cubic Mn3Ga (Fm-3m), +3% (111) biaxial strain by r²SCAN → calculated band gap 0.0 eV [observed: unstrained Mn3Ga (tetragonal DO22, I4/mmm): band gap = 0 eV (a metal, no gap)]
Y3Fe2Au (P4/mmm) by HSE06 → calculated band gap 0.0 eV